Simulation summary

formula; space group; functional; ε1 at 633 nm; imaginary part of the dielectric constant at a wavelength of 633 nm
Ra2Ge; Pnma; r²SCAN; 3.6; 22
NbV2; Fd-3m; r²SCAN; 0.44; 42
Ba4Pt2In3; C2/m; r²SCAN; -4.3; 12
gallium bismuthide (GaBi); P4/nmm; r²SCAN+rVV10; 14; 23
NaPtCd2; Fm-3m; r²SCAN; -12; 6.5
Y8C3OSe3; R-3m; r²SCAN; 8.6; 6.3
Rh2WGa; P4/mmm; r²SCAN; 2.5; 29
Ta4NbIn; C2/m; r²SCAN; 0.15; 26
Hf2CP; R-3m; r²SCAN; 10; 11
Rh3AuAl4; P4/mmm; r²SCAN; -7.0; 13
Hf3Pt12In; P4/mmm; r²SCAN; 14; 43
Ag2Ga3Al3; C2/m; r²SCAN; -31; 27